Computed values

| compound | space group | case | functional | remark | log10 of the vacancy concentration per host atom required to trap 50% of the P at 100 °C | log10 of the vacancy concentration per host atom required to trap 50% of the P at 400 °C | log10 of the vacancy concentration per host atom required to trap 50% of the P at 800 °C |
|---|---|---|---|---|---|---|---|
| TiAlN2 | I41/amd | P trapped at a vacancy of Al | PBEsol on rescaled r2SCAN geometries | not checked against measurements; the small cell strains the interstitial, raising its energy; the lone vacancy reconstructs, with one Ti atom moved from its own site to a site of Al | -63.7 | -35.5 | -22.4 |
| Ru2Al3 | I4/mmm | P trapped at a vacancy of Ru | r2SCAN+rVV10 on rescaled r2SCAN geometries | not checked against measurements | -62.3 | -34.9 | -22.2 |